## ZnZrF6 (R-3), -0.8% uniaxial strain along [0001]
PET-OMAD-S (machine-learned potential) results
strain energy per atom: 0.338 meV atom⁻¹
σ (uniaxial, tension positive): -0.366 GPa